[Mo(C₄H₃O₆)(OH)(H₂O)₂](aq), octahedral, triplet, ligand bound by 1 alcohol O and 2 carboxyl O, protonated at alcohol O; ligand, in any protonation state: L-tartrate by ωB97M-V/SMD//B3LYP-D4 with no outer waters -> IAO charge on Mo 1.71 e, IAO charge on the L-tartrate ligand -1.74 e, average net charge per water ligand from IAO population analysis 0.21 e, IAO charge on the hydroxide ligand -0.38 e, q_IAO(most positive H) 0.450 e, Nα − Nβ on Mo 1.88